In the lab, Mo3Pt (Pm-3n) shows a band gap of 0 eV (A15, a metal, no gap). We ran LDA on Cr3Si-type Mo3Pt and found that its calculated band gap is 0.00 eV.
We ran HSE06 on AlGa4NP4 [P1] (-2.4% biaxial strain in the (001) plane) and found that its calculated smallest direct gap is 2.448 eV, its energy relative to the unstrained cell is 13.39 meV/atom and its mean in-plane stress, positive in tension is -4.998 GPa.